Calculated properties

## half-Heusler PbPdZr
DFT (r2SCAN) results
density: 10.07 g/cm³
energy above competing phases: -106 meV/atom
cohesive energy: 4.84 eV/atom

## BaS2 (C2/c)
DD-r²SCANH with spin-orbit coupling results
excess of the least direct gap over the band gap by DD-r2SCANH: 0.02 eV

## F4MnTl (C2/c)
DFT (PBE) results
density: 5.59 g/cm³
energy above competing phases: -31 meV/atom
cohesive energy: 4.04 eV/atom

## GaLi5Pb (R3m)
DFT (r2SCAN) results
shear modulus: 23.3 GPa
Young's modulus: 55 GPa

## Be2N2Ra (I4/mcm)
hybrid DFT (HSE06) results
computed least direct gap: 1.83 eV
density: 6.41 g/cm³
energy above competing phases: -78 meV/atom

## CoH4Na (Cmcm)
DFT (r2SCAN) results
volume: 7.9 Å³ per atom

## I6Na3Y (R-3)
DFT (PBE) results
density: 3.73 g/cm³
energy above competing phases: 10 meV/atom
cohesive energy: 2.87 eV/atom

## Rb2LiCuO2 (I4/mmm)
DFT (r2SCAN) results
density: 3.66 g/cm³
energy above competing phases: 97 meV/atom
cohesive energy: 3.34 eV/atom

## Bi2HfO4Se (P4/mmm)
vdW-DF-cx results
magnetic moment: 0.00 μB per atom

## C6Mn2N6Os (P-31m)
DFT (r2SCAN) results
largest atomic moment: 4.23 μB
magnetisation: 0.00 T
lead of parallel spins over the best other order: -12 meV per magnetic atom

## Au3Hg (R-3m)
r²SCAN+rVV10 results
formation energy: 0.05 eV per atom
experimental value: Au3Hg (phase not stated): formation enthalpy -2.5 kJ/mol

## S2Si (P4_12_12)
HSE06+D3 results
magnetic moment: 0.00 μB per atom